First-principles data

| Compound | Space group | Case | Method | Surface energy [J/m²] |
|---|---|---|---|---|
| monoclinic PtPd6Ag2(100) slab | C2/m | 8.3 Å thick film | PET-MAD-S 1.6 (machine-learned potential) | 1.58 |